{"formula": "amorphous In-Ga-Zn-O (In:Ga:Zn = 1:1:2)", "case": "In atom (bonded to 5 O; to 6 O without the defect; 2.33 Å from the defect) at an O vacancy (charge +2; the missing O was bonded to 2 In and 2 Zn; nearest metals Zn at 2.3 Å, In at 2.3 Å, In at 2.3 Å, Zn at 2.8 Å and Zn at 3.2 Å)", "xc": "LAK on r²SCAN geometries", "remark": "such values missed their lab check, which had only other elements; a learned potential made the glass", "C_Q(¹¹⁵In) [MHz]": 245}
{"formula": "amorphous In-Zn-O with In:Zn = 5:1", "case": "In atom (bonded to 5 O; to 4 O without the defect; 2.99 Å from the defect) at an O vacancy (charge +2; the missing O was bonded to 3 In; nearest metals In at 2.3 Å, In at 2.5 Å, In at 3.0 Å, In at 3.6 Å and In at 3.7 Å)", "xc": "LAK on r²SCAN geometries", "remark": "such values missed their lab check, which had only other elements; a learned potential made the glass; includes a lasting rearrangement of the glass", "C_Q(¹¹⁵In) [MHz]": -283}
{"formula": "amorphous In-Ga-O with In:Ga = 3:1", "case": "In atom (bonded to 6 O; to 5 O without the defect; 3.79 Å from the defect) at an O vacancy holding two H (charge +2; as one H on metal and a hydroxyl; the missing O was bonded to 4 In; nearest metals In at 2.2 Å, In at 2.2 Å, In at 2.2 Å, In at 2.7 Å and In at 3.8 Å)", "xc": "DFT (r2SCAN)", "remark": "such values missed their lab check, which had only other elements; a learned potential made the glass", "C_Q(¹¹⁵In) [MHz]": -244, "electric field gradient asymmetry parameter": 0.75}
{"formula": "amorphous In-Ga-Zn-O (In:Ga:Zn = 1:4:1)", "case": "In atom (bonded to 6 O; 3.93 Å from the defect) at an O vacancy (charge 0; the missing O was bonded to 2 Ga; nearest metals Ga at 1.7 Å, Ga at 1.7 Å, Zn at 2.7 Å, Ga at 2.9 Å and Zn at 3.1 Å)", "xc": "LAK on r²SCAN geometries", "remark": "such values missed their lab check, which had only other elements; a learned potential made the glass", "C_Q(¹¹⁵In) [MHz]": 104}